{"compound": "Ti4IrRh3Sb4", "space_group": "P-43m", "method": "DFT-HSE06", "remark": "doubtful: it includes the strain energy of another functional's geometry", "ΔE_mix vs. F-43m TiRhSb and F-43m TiIrSb [meV atom⁻¹]": 0.104}
{"compound": "Ti4Ir3RhSb4", "space_group": "P-43m", "method": "DFT-HSE06", "remark": "doubtful: it includes the strain energy of another functional's geometry", "ΔE_mix vs. F-43m TiRhSb and F-43m TiIrSb [meV atom⁻¹]": 0.050}